Computed values

Formula & Space group & System & experiment & Method & Remark & Result \\
\hline
Co & Fd$\bar{3}$m, no. 227 & (001) surface plane, t$_{film}$ = 7.6 Å & - & DFT-PBE & - & net magnetization 1.80 μ_B/atom \\
TaNb3N4 & C2 & neutral Ta vacancy, 32-atom cell & - & DFT-PBEsol & - & average outward relaxation of the first-neighbor shell around the defect 0.134 Å; largest displacement of a host atom 0.171 Å \\
CoSe & P$\bar{3}$m1, no. 164 & Co-site Cu (CuCo), on 1 of 18 sublattice sites & - & DFT-PBEsol & - & average DOS within approximately ±0.4 eV of the Fermi level 0.878 states/eV per atom; spin polarization around the Fermi energy -1.15 %; net spin magnetisation per cell 1.37 μ_B; maximum local spin moment 0.480 μ_B \\
CdHgTe$_2$ & P3m1, no. 156 & (11$\bar{2}$0) surface plane, t$_{film}$ = 6.9 Å & - & HSEsol & - & theoretical smallest direct gap 2.054 eV \\
ZrVF$_6$ & I4/mmm, no. 139 & - & - & LDA+U & - & maximum local spin moment 2.658 μ_B \\
hexagonal CdTe & - & (10$\bar{1}$0) surface plane, t$_{film}$ = 16.2 Å & CdTe (F-43m): electron affinity = 4.4 eV (approximate value) & DFT-HSE06 & - & CBM depth below vacuum 3.94 eV \\
Hf$_2$Ti$_2$CN$_3$ & Pmm2, no. 25 & neutral Hf vacancy defect (VHf) (site 1 of 2), 32-atom simulation cell, with respect to the elemental phases & - & DFT-PBE & - & defect formation enthalpy ΔH$_f$ 4.43 eV \\
Ti$_2$Mo$_2$CN & I$\bar{4}$m2, no. 119 & N-site B (BN), on 1 of 5 sublattice sites & - & DFT-PBEsol & - & cell parameter a 4.218 Å; lattice parameter c 8.447 Å; mean distance between the dopant and its 6 nearest neighbours 2.143 Å; change in average atomic volume 1.189 % \\
MgZn2S3 & Cm & (010) surface, 17.2 Å film & - & optB88-vdW & - & ionization potential (IP) 6.07 eV \\
Pd$_{16}$SbPI$_2$ & I$\bar{4}$, no. 82 & - & - & DFT (LDA) & doubtful: it includes the strain energy of another functional's geometry & formation energy per atom -0.10 eV per atom \\
Hf$_2$ZrTiO$_8$ & I$\bar{4}$, no. 82 & - & - & LAK & doubtful: it includes the strain energy of another functional's geometry & formation energy referenced to the I41/a phases of HfZrO$_4$ and HfTiO$_4$ -1.887 meV/atom \\
CuS2 & Pa-3 & (001) surface, 5.7 Å film & - & DFT-PBEsol & - & average DOS within approximately ±0.2 eV of the Fermi level 0.836 states/eV per atom \\
HfGeO4 & I41/a & (001) surface, 10.4 Å film & - & DFT-PBE & doubtful: it includes the strain energy of another functional's geometry & specific surface energy 0.85 J/m² \\
NaFeAs & P4/nmm, no. 129 & neutral Na vacancy defect (VNa), 24-atom simulation cell, with respect to the elemental phases & - & DFT (LDA) & - & defect formation enthalpy ΔH$_f$ 1.03 eV \\
GeSb$_2$S$_2$Te$_2$ & R3m, no. 160 & Te-site Cl (ClTe) (6-fold site), 25% Cl substitution & - & rVV10 & - & cell parameter a 4.121 Å; lattice parameter c 39.74 Å; mean distance between the dopant and its 6 nearest neighbours 3.117 Å; change in average atomic volume -1.623 % \\
cubic LaH$_2$ & - & (111) surface plane, t$_{film}$ = 9.7 Å & - & DFT-PBEsol & - & average DOS within approximately ±0.2 eV of the Fermi level 0.220 states/eV per atom \\
Ga4TeSe3 & Cm & sheet, 1 layer & - & r²SCAN+D3(BJ) & doubtful & CBM depth below vacuum 3.79 eV \\
cubic GaAs & - & neutral As vacancy defect (VAs), 32 atoms per supercell & - & r²SCAN+D3(BJ) & doubtful & net spin magnetisation per cell 0.316 μ_B; maximum local spin moment 0.021 μ_B \\
Ta4N4SeS3 & I4mm & - & - & DFT-PBEsol & - & VRH shear modulus G 70.18 GPa; E$_{VRH}$ 190.0 GPa; ω$_{max}$(Γ) of the simulation cell 754.5 cm⁻¹; formation energy referenced to the P4/nmm phases of TaNS and TaNSe 8.360 meV/atom; Hill-averaged Poisson ratio 0.354; longitudinal sound velocity v$_l$ (polycrystalline) 5.490 km/s \\
TiNiSi2 & P4/mmm & Nb substituting for Ti, 1 in 8 & - & DFT-PBE & doubtful: it includes the strain energy of another functional's geometry & substitutional energy 0.57 eV \\
GaAl$_3$PAs$_3$ & R3m, no. 160 & (11$\bar{2}$0) surface plane, t$_{film}$ = 6.0 Å & - & DFT-PBE & - & ionization potential (IP) 5.37 eV \\
elpasolite Rb$_2$KCrF$_6$ & - & Cr-site Co (CoCr), on 1 of 4 sublattice sites & - & DFT-PBE & - & cell parameter a 8.975 Å; mean distance between the dopant and its 6 nearest neighbours 1.977 Å; change in average atomic volume 0.222 % \\
PbO & P4/nmm, no. 129 & ultrathin sheet, 1-layer-thick film & - & rVV10 & - & CBM depth below vacuum 2.25 eV \\
In2GaAl3P6 & Cm & - & - & DFT-PBE & doubtful & electron effective mass m* 0.33 m₀ \\